First-principles data

Crystal & Functional & Contrast of the reflectance between polarisations at 532 nm [points] \\
\hline
rock-salt HfN & r²SCAN & 0 \\